First-principles data

## amorphous In-Ga oxide (In:Ga = 1:2), O atom (bonded to 1 In and 2 Ga at 1.83 to 2.15 Å), defect-free, quenched sample 2
HSE06 on r²SCAN geometries results
remark: such values missed their lab check; a learned potential made the glass
C_Q (e²qQ/h) of ¹⁷O: 6.43 MHz

## Ge dangling bond backed by two Si and one Ge near the interface of SiO2 on relaxed Si0.5Ge0.5(001), z = 0.5 Å into Si0.5Ge0.5, with z = 0 at interface 2
hybrid DFT (HSE06) results
remark: one site in one model; this method failed its lab check on Si and SiC
E_t − E_v (0/-1), Si0.5Ge0.5: 0.14 eV